Computed values

- cubic indium phosphide (F-43m, no. 216), P_In–Mg_In pair, charge +1, Cs symmetry, local vibrational mode: the 5th highest of 12 found about its light atoms: r²SCAN (remark: further local modes may be missing; may lie within the host's longitudinal optical band) Δω_harm (²⁴Mg → ²⁶Mg at the defect Mg) -4.1 cm⁻¹
- 4H-SiC (P63mc), Sc on Si's site next to interstitial O, 4H polytype, charge -1, Cs symmetry, local vibrational mode: the 2nd highest of 3, mostly of atoms other than the defect's O: r²SCAN (remark: may lie within the host's longitudinal optical band) harmonic wavenumber shift on replacing ¹²C with ¹³C at a neighboring site 1.41 Å from the defect O atom -26.7 cm⁻¹
- zinc-blende GaAs (F-43m), Cu on Ga's site next to N on As's site, charge -2, C3v symmetry, local vibrational mode: the highest of 2, 2-fold degenerate: r²SCAN isotopic shift in harmonic frequency on replacing the defect's ¹⁴N with ¹⁵N -16.5 cm⁻¹
- baddeleyite-type hafnium oxide, Cu_i–Si_Hf pair, charge 0, C1 symmetry, local vibrational mode: the highest of 2: r²SCAN (remark: its lab check passed, but had no case like this) ²⁸Si→³⁰Si isotope shift of the harmonic frequency for the defect's Si atom -9.1 cm⁻¹
- 2H-WSe2 (P63/mmc), O on Se's site next to interstitial H, 2H polytype, at the measured lattice, charge 0, C3v symmetry, local vibrational mode: the 2nd highest of 4, a bend or wag of H across its bond to O, 2-fold degenerate: r²SCAN (remark: a nearby empty level may soften the modes too much) Δω_harm (H→D at the defect) -176.0 cm⁻¹, harmonic isotopic frequency ratio ω_H/ωD (D substituted for the H atom of the defect) 1.292, harmonic wavenumber shift Δν on substituting ¹⁸O for ¹⁶O at the defect's oxygen site -6.9 cm⁻¹
- wurtzite ZnO (P63mc), Al on Zn's site, charge +1, C3v symmetry, local vibrational mode: the 2nd highest of 5, mainly a stretch of O-Al: r²SCAN (remark: its lab check passed, but had no case like this) harmonic wavenumber shift Δν for ¹⁸O-for-¹⁶O substitution at one oxygen atom 1.79 Å from the defect's aluminum -9.8 cm⁻¹
- wurtzite GaN (P63mc), S on N's site next to a vacancy of N, charge 0, Cs symmetry, local vibrational mode: the 2nd highest of 3, in a phonon gap: r²SCAN (remark: its lab check passed, but had no case like this; the structure may be metastable in r2SCAN) vibrational isotope shift Δν in the harmonic approximation with the defect's S changed from ³²S to ³⁴S -8.5 cm⁻¹
- wurtzite aluminum nitride, H_i–Hf_Al pair, charge -1, C1 symmetry, local vibrational mode: the 3rd highest of 3: r²SCAN Δω_harm (H→D at the defect) -338.9 cm⁻¹, harmonic isotopic frequency ratio ω_H/ωD (D substituted for the H atom of the defect) 1.359